With r²SCAN+rVV10, we obtain for the band of the antisymmetric Al-C stretch of CH2 bonded to Al and C (mixed with the bend of OH bonded to Al and Hf; one mode per cell) at the reacting site after the step O-H* + AlEt3 → O-AlEt2* + C2H6 on hydroxylated m-HfO$_{2}$(-111) with 2.3 terminal and 2.3 bridging OH groups per nm² (supercell cross-section 1.3 nm²) (remark: such values missed their lab check in r2SCAN+rVV10; the product may have lower forms) a band position (harmonic approximation) of 647 cm⁻¹.